amorphous HfO2 with 6.7×10¹⁴ OH/cm², pentanenitrile adsorbed, 1.19 nm² supercell
functional: r2SCAN+rVV10
remark: one patch of a glass that a learned potential made
minimum N(molecule)–Hf(surface) distance: 2.44 Å
net charge of the adsorbed molecule by Bader charge analysis: 0.01 e

the gas-phase reaction MoH2Cp2 + Si(OH)2(OSiH3)2 → MoH(OSi(OH)(OSiH3)2)Cp2 + H2, second reactant: a molecular model of a geminal silanol; surface modeled: silica
functional: ωB97M-V//ωB97X-D3(BJ)
Eckart κ(T) for the highest transition state at T = 100 °C: 1.2
Eckart κ(T) for the highest transition state at T = 200 °C: 1.1
Eckart κ(T) for the highest transition state at T = 300 °C: 1.1
Eckart κ(T) for the highest transition state at T = 400 °C: 1.1

2-atom tantalum nucleus on the surface of monolayer WSe2, lowest in energy among the heaped or upright isomers
functional: r2SCAN+rVV10
remark: the heaped form may be barely stable, or a saddle
shortest Ta-Ta internuclear distance in the cluster: 2.20 Å
shortest adsorbate–Se(surface) distance: 2.67 Å
Σq_Bader over the cluster atoms: 0.42 e
cluster net spin magnetic moment from Hirshfeld analysis: 0.3 μB
E_adh (vs. isolated cluster at its as-adsorbed geometry, positive if bound): 1.46 eV

thermal ALD of Ir on Ir(111) using sequential pulses of CpIr(cod), NH3 and H2, doses: 10 Pa for 2 s then 100 Pa for 10 s then 100 Pa for 10 s, with 5 s purges, cod: 1,5-cyclooctadiene
functional: a mean-field microkinetic model on r2SCAN+rVV10//rev-vdW-DF2 (worse than guessing on published processes)
remark: this model missed its lab check; the model has no sink for the precursor's carbon, so any that stays limits growth; self-limited growth
net Ir growth per cycle at 400 °C: 1.3 atoms/nm²

amorphous InGaZnO4 of low density (5.24 g/cm³), Ga atom (bonded to 4 O; 3.39 Å from the defect) at interstitial H (charge -1; as H on metal; nearest metals Ga at 1.6 Å, Zn at 2.4 Å, Zn at 2.4 Å, Zn at 2.8 Å and In at 3.0 Å)
functional: LAK on r2SCAN geometries
remark: such values missed their lab check; a learned potential made the glass; usually not the lowest form at this charge
⁷¹Ga QCC (C_Q): 8.8 MHz

gas-phase ion-pair formation e⁻ + GaMe(NHMe) → Ga(NHMe)⁺ + CH3⁻ + e⁻
functional: r2SCAN-D4//ωB97X-D3(BJ)
remark: not checked against measurements
thermochemical threshold Eth(0 K): 9.04 eV

amorphous indium gallium zinc oxide with an atomic ratio of In:Ga:Zn = 3:1:1, O atom (bonded to 1 In and 3 Zn at 1.92 to 2.22 Å), quenched structure 2, no defects
functional: DFT-r2SCAN
remark: such values missed their lab check; a learned potential made the glass
¹⁷O NMR quadrupolar coupling parameter C_Q: 1.40 MHz
EFG tensor asymmetry: 0.89

dissociative electron ionisation of an isolated LuCl molecule (products: Lu, Cl⁺, 2 e⁻)
functional: PBE0-D3(BJ)//ωB97X-D3(BJ)
remark: not checked against measurements; includes a large, rough spin-orbit shift; an atom's spin-orbit lowering may be too small
thermochemical threshold Eth(0 K): 18.50 eV

the gas-phase dissociative electron attachment e⁻ + Pt(MeCp)Me → Pt(MeCp)⁻ (rearranged) + CH3
functional: B2GP-PLYP-D3(BJ)//ωB97X-D3(BJ)
remark: not checked against measurements; a ground state's spin is unsure
thermochemical threshold Eth(0 K): 1.32 eV

RuAl (Pm-3m), randomly placed interstitial N atoms, 11.8 per 100 lattice sites
functional: r2SCAN on PBEsol geometries
DOS at EF: 0.33 states/(eV atom)

Cu2O(100) surface bearing 5.6 bridging OH groups per nm², representing the native oxide of copper, reaction RuCp2 → C10H9Ru* + H* (by C-H scission, and then H2O leaves to the gas, taking the surface's OH with it; RuCp2 = bis(cyclopentadienyl)ruthenium), 1.43 nm² supercell
functional: r2SCAN+rVV10
Bader charge of the reacting Cu atom at the transition state: 0.55 e
Bader charge of the reacting O atom at the transition state: -1.17 e
Bader charge of the reacting C atom at the transition state: -0.43 e
Bader charge of the reacting H atom at the transition state: 0.42 e

AlMe2Cl adsorbed on AlN(0001), with three F for every four top Al atoms, molecularly adsorbed at 1.00 per nm²
functional: r2SCAN+rVV10
remark: not checked against measurements; the slab has an unscreened polarization field; at best metastable, as a reacted form is lower in r2SCAN+rVV10; a bond of the surface opens
adsorption energy relative to half a free dimethylaluminium chloride molecule, [AlMe2Cl]2: -2.67 eV

pair of neutral Si and Cl atoms in vacuum, pair energy minus the sum of the isolated-atom energies, lowest state found
functional: scalar-relativistic LDA
remark: not checked against measurements
pair interaction energy at an interatomic distance of 0.125 Å: 11881.3 eV
pair interaction energy at an interatomic distance of 0.15 Å: 8678.9 eV
pair interaction energy at an interatomic distance of 0.2 Å: 5019.2 eV
pair interaction energy at an interatomic distance of 0.25 Å: 3151.7 eV
pair interaction energy at an interatomic distance of 0.3 Å: 2128.7 eV
pair interaction energy at an interatomic distance of 0.35 Å: 1535.1 eV

monoclinic P21/c Hf0.25Zr0.75O2 with 6.25% cation-site Sc doping and 1.56% of O sites vacant for charge compensation, unstressed, disorder represented by a single Zr23Hf7Sc2O63 quasirandom cell
functional: r2SCAN+rVV10
mean atomic charge of Sc from Bader analysis: 2.11 e
mean atomic charge of Zr from Bader analysis: 2.68 e
mean atomic charge of Hf from Bader analysis: 2.72 e
mean atomic charge of O from Bader analysis: -1.35 e

nickel disilicide (NiSi2) (Fm-3m), unsupported 1.14-nm-thick nanosheet with (110) faces, made, 6-atomic-layer film with current flowing along [001] at 300 K
functional: PBEsol on rescaled r2SCAN geometries
remark: not checked against measurements
ballistic-limit G/W (chemical potential shift Δμ = -0.2 eV): 7.24 G₀/nm
ballistic-limit G/W (chemical potential shift Δμ = -0.1 eV): 7.69 G₀/nm
ballistic-limit G/W (chemical potential shift Δμ = +0.1 eV): 7.80 G₀/nm
ballistic-limit G/W (chemical potential shift Δμ = +0.2 eV): 8.20 G₀/nm

the third transition state in the aqueous cleavage of the Ge-Ge bond of Ge(GeH3)(OH)2-GeH3 (a cluster model of germanium) by OH⁻, 3 further explicit waters, etchant at 1 mol/L, associative path; at this point: H transfer
functional: ωB97M-V/SMD//B3LYP-D4
IAO partial charge of the central Ge: 1.31 e
IAO partial charge of the leaving germanium atom: -0.06 e